Within r2SCAN+rVV10 on rev-vdW-DF2 geometries, an ordered monolayer of the amine C8H19N (R-NH2 → RNH2*, R = octyl) on pristine Ni(111) (5.5 molecules per nm², 2 per cell) (remark: not checked against measurements; uncertain by about 0.2 μB; not every molecule is bonded to the surface) is found to have a coating-induced spin moment change of the ferromagnetic slab of -0.2 μB per molecule.